| Compound | Symmetry | Case | Theory | Remark | Result |
|---|---|---|---|---|---|
| Mn2FeNi3 | P4/mmm | - | LDA | doubtful | MAE per atom (> 0 for easy axis) 0.029 meV per atom; uniaxial magnetocrystalline anisotropy constant Ku (positive for easy axis) 0.456 MJ/m³; μ_orb of the most magnetic element 0.044 μ_B |
| CoAu7 | I4/mmm | keeping the CoPd7 lattice | PBEsol | doubtful | MAE per atom (> 0 for easy axis) -0.061 meV per atom |
| FePt6Pd | P4/mmm | - | PBEsol | doubtful | MAE per atom (> 0 for easy axis) 0.104 meV per atom |
| Mn2PtPdNi2 | P4/mmm | - | LDA | doubtful | MAE per atom (> 0 for easy axis) 0.356 meV per atom; uniaxial magnetocrystalline anisotropy constant Ku (positive for easy axis) 4.615 MJ/m³ |